(0001) face of ruthenium with 25% of its hcp hollows filled by oxygen in a 2×2 superstructure, surface Ru atom (bonded to O and 9 Ru, and to O of the adsorbate; 1.1 Å below the adsorbate-free surface's top heavy atom; one of 2 alike) beside intact adsorbed MoO2Cl2, θ = 0.99 nm⁻² by r²SCAN+rVV10 (remark: at best metastable, as a reacted form is lower) -> bond length Ru-O 2.03 Å, shortest bond length Ru-Ru 2.52 Å, longest bond length Ru-Ru 2.88 Å, bond length Ru-O (to the adsorbate) 2.16 Å